{"compound": "α-Al2O3", "space_group": "R-3c", "system": "(C(O) + Si(Al)) complex, charge -1", "method": "r²SCAN", "remark": "such values missed their lab check", "initial-state O 1s core-level binding-energy shift relative to the perfect crystal (single atom 2.2 Å from the defect center, lower value of the 2 inequivalent sites at that distance) [eV]": -0.57, "initial-state ΔEB(O 1s) w.r.t. perfect crystal (avg. of 2 atoms at r = 2.2 Å from defect center, higher-valued of 2 site types at this r) [eV]": 0.10, "initial-state O 1s core-level shift ΔEB with respect to the perfect crystal for the atom at 2.3 Å from the defect centre [eV]": -0.35, "initial-state O 1s core-level binding-energy shift relative to the perfect crystal (single atom 2.8 Å from the defect center, lower value of the 2 inequivalent sites at that distance) [eV]": -0.96, "initial-state chemical shift of the oxygen 1s binding energy, referenced to the perfect lattice, for the atom with the higher value of 2 distinct kinds lying 2.8 Å from the centre of the defect [eV]": 0.02, "initial-state O 1s core-level binding-energy shift relative to the perfect crystal (single atom 3.0 Å from the defect center, lower value of the 2 inequivalent sites at that distance) [eV]": -0.64}